HSE06 predicts that an interstitial iridium atom in α-aluminium oxide in R-3c, no. 167 (charge +2, spin 1/2, about Ci symmetry, nucleus: O with 4 Al at 1.85 to 1.99 Å, 4.68 Å from the atom with the most spin, mean of 2 alike) has a ¹⁷O A-tensor eigenvalue of smallest magnitude of -4.19 MHz, a ¹⁷O A-tensor eigenvalue of intermediate magnitude of -4.20 MHz, an oxygen-17 hyperfine interaction tensor eigenvalue farthest from zero of -6.90 MHz and a core-polarization contribution to the ¹⁷O isotropic hyperfine coupling constant of 0.54 MHz.
HSE06 predicts that a substitutional lanthanum impurity at the hafnium site in polar orthorhombic hafnium dioxide in Pca21, no. 29 (charge 0, spin 1/2, about C1 symmetry, nucleus: O with 1 O at 2.08 Å and 4 Hf at 2.19 to 2.32 Å, 2.08 Å from the atom with the most spin) (remark: a lower, rearranged state exists; the electron may be partly the host's own) has a ¹⁷O A-tensor eigenvalue of smallest magnitude of -5.97 MHz, a ¹⁷O A-tensor eigenvalue of intermediate magnitude of -6.37 MHz, an oxygen-17 hyperfine interaction tensor eigenvalue farthest from zero of -200 MHz and a core-polarization contribution to the ¹⁷O isotropic hyperfine coupling constant of 55.3 MHz.